Computed values

Compound & Space group & System & Theory & Result & experimental value \\
\hline
GaB4P5 & R3m & -1.5% biaxial strain in the (0001) plane & DFT-HSE06 & density of states within about 0.2 eV of the Fermi level 0.064 states/eV per atom & - \\
CuLaOTe & P4/nmm & - & r2SCAN+D4 & lowest optical phonon at the zone centre (negative if imaginary) 21.44 cm⁻¹; mean electronic relative permittivity 8.023; long-wavelength refractive index (mean over directions) 2.833 & - \\
dolomite CaMgC2O6 & R-3 & - & DFT-PBEsol & lowest optical phonon at the zone centre (negative if imaginary) 148.9 cm⁻¹; mean electronic relative permittivity 2.820; long-wavelength refractive index (mean over directions) 1.679; birefringence (extraordinary less ordinary index) -0.188 & refractive index = 1.62 (dolomite, single value for birefringent mineral), size of the birefringence = 0.185 (dolomite, at 589 nm) \\
F$_4$Tl$_2$V & I4/mmm & - & DFT-PBEsol & net magnetic moment 0.4 μB/atom & - \\